First-principles data

As4 Ba3 Ca2 in C2/m by r²SCAN+rVV10 => interband imaginary permittivity ε″ at 3 eV 9.7, interband imaginary permittivity ε″ at 5 eV 7.3
Cm4Po3S4 in C2/m by r²SCAN+rVV10 => M_tot 0.00 μB per formula unit
Al1 Mn2 Ti1 in P4/mmm by r2SCAN meta-GGA => mean atoms-in-molecules (AIM) basin volume for Mn 16.9 Å^3, mean atoms-in-molecules (AIM) basin volume for Ti 11.1 Å^3, mean atoms-in-molecules (AIM) basin volume for Al 14.0 Å^3
Ba1 Bi2 Mg1 Zn1 in P3m1 by r²SCAN+rVV10 => interband imaginary permittivity ε″ at 3 eV 17, interband imaginary permittivity ε″ at 5 eV 8.4